compound & symmetry & system & theory & remark & result \\
\hline
O-site N dopant in amorphous InGaZnO (In/Ga/Zn = 3/2/1) & - & where the host O had one 1.97 Å bond to Ga and three bonds to In of 2.12, 2.19 and 2.22 Å & HSE06 hybrid DFT & a learned potential made the glass; not checked against measurements, and a related check on crystals missed; the RPA puts such levels lower in energy; one site in one model & trap depth E_c − E_t (-/+) 0.84 eV \\
zinc-blende GeSi & F-43m & Nb on Ge's site, ordered model, charge -1, 2 unpaired electrons, no free-carrier scattering, 1e20 defects/cm³ & HSE06 (partly with r²SCAN force constants) + T-matrix and Boltzmann transport & the same calculation in r2SCAN missed its lab check on dopants that give free carriers; leaves out scattering by the defect's spin or reorientation; from a small supercell, whose images affect the defect strongly; the real, disordered material conducts heat much less well & avg. phonon-defect scattering rate (ΔM only, f = 0.5 THz) 0.00075 ns⁻¹; avg. phonon-defect scattering rate (ΔM only, f = 1 THz) 0.013 ns⁻¹; avg. phonon-defect scattering rate (ΔM only, f = 1.5 THz) 0.084 ns⁻¹; avg. phonon-defect scattering rate (ΔM only, f = 2 THz) 0.42 ns⁻¹; avg. phonon-defect scattering rate (ΔM only, f = 3 THz) 6.7 ns⁻¹; avg. phonon-defect scattering rate (ΔM only, f = 4 THz) 5.6 ns⁻¹ \\